Simulation summary

With WC, we obtain for monoclinic K2Li2SnSe4 (C2/m) a formation energy of -0.96 eV/atom.
Calculations on hexagonal SnCdSe2 (P63mc) with r2SCAN meta-GGA (remark: doubtful: it includes the strain energy of another functional's geometry) yield a formation energy of -0.42 eV/atom.
Calculations on rhombohedral KICl2 (R-3m) with PET-OMat-S (machine-learned potential) yield a formation energy of -1.22 eV/atom.
Calculations on orthorhombic BiAlO3 (Amm2) with SevenNet-l3i5+D3(BJ) (machine-learned potential) yield a formation energy of -2.19 eV/atom.
Calculations on NaLaRuH6 (F-43m) with PET-OMAD-S (machine-learned potential) yield a formation energy of -0.42 eV/atom.
Calculations on triclinic Cd2Hg4TeS3Se2 (P1) with DFT (PBEsol) yield a formation energy of -0.30 eV/atom.
With DFT (PBEsol), we obtain for hexagonal CsAlSi (P-6m2) a formation energy of -0.01 eV/atom.
Calculations on cubic WPt3 (Pm-3m) with revTPSS (remark: doubtful: it includes the strain energy of another functional's geometry) yield a formation energy of -0.03 eV/atom.
Calculations on In3AsS2 (Immm) with revTPSS (remark: doubtful: it includes the strain energy of another functional's geometry) yield a formation energy of -0.36 eV/atom.
With DFT (PBEsol), we obtain for cubic Mn2FePb (F-43m) (remark: not the ground state) a formation energy of 0.53 eV/atom.
Calculations on TiCu2Pt (P4mm) with MACE-MPA-0 (machine-learned potential) yield a formation energy of -0.33 eV/atom.
Calculations on monoclinic BaAg2SiTeS2Se (Cm) with SevenNet-0 (machine-learned potential) yield a formation energy of -0.80 eV/atom.
Calculations on tetragonal CoNiZn2 (P4/mmm) with DFT-LDA (remark: doubtful: it includes the strain energy of another functional's geometry) yield a formation energy of -0.16 eV/atom.
With DFT-LDA, we obtain for Cs2TlCl3 (Immm) a formation energy of -1.81 eV/atom.
Calculations on monoclinic W2Ti2Si3Ge (Pm) with DFT-LDA (remark: doubtful: it includes the strain energy of another functional's geometry) yield a formation energy of -0.30 eV/atom.
Calculations on Fe9Ge (C2/m) with HSE06 hybrid DFT yield a formation energy of -0.07 eV/atom.
Calculations on hexagonal LaNi3Cu2 (P6/mmm) with DFT-LDA (remark: doubtful: it includes the strain energy of another functional's geometry) yield a formation energy of -0.23 eV/atom. Experiment gives LaNi3Cu2 (P6/mmm) a formation enthalpy of -128.3 kJ/mol (298 K).
Calculations on SrPt3Sn2 (P6/mmm) with DFT (PBEsol) yield a formation energy of -0.63 eV/atom.
Calculations on Ba4CuZn (P4/mmm) with optPBE-vdW yield a formation energy of -0.13 eV/atom.
Calculations on MgO (P63/m) with DFT (PBEsol) yield a formation energy of -2.56 eV/atom. Measurements on MgO (periclase, Fm-3m) find a formation enthalpy of -143.84 kcal/mol.
With MACE-MPA-0 (machine-learned potential), we obtain for monoclinic Ti4InGa (C2/m) a formation energy of -0.24 eV/atom.
With PET-OMAD-S (machine-learned potential), we obtain for triclinic ZnAlGaSe3Te (P1) a formation energy of -0.61 eV/atom.
Calculations on YPd2Ge2 (I4/mmm) with RPA@r²SCAN yield a formation energy of -0.83 eV/atom.
With DFT (PBEsol), we obtain for tetragonal Sr2CaInN3 (P4/mmm) a formation energy of -0.52 eV/atom.